When ordered GeS$_{0.5}$Te$_{0.5}$ (#8) (+2% isotropic strain within the (001) plane) is calculated with DFT (r2SCAN) (remark: doubtful: the gap is so narrow that the bands may be inverted), the conduction-band effective mass is 0.25 m_e.